1. S diffusion along the Σ9 (114)[1-10] symmetric tilt grain boundary in fcc Cu: RPBE (remark: the same calculation in r2SCAN missed its lab check) energy barrier for migration along [1-10] of the pair formed by S on a Cu site and a Cu vacancy 0.53 eV, energy barrier for migration along [22-1] of the pair formed by S on a Cu site and a Cu vacancy 0.75 eV, energy barrier for S interstitial or interstitialcy migration along [1-10] 0.32 eV, energy barrier for S interstitial or interstitialcy migration along [22-1] 1.13 eV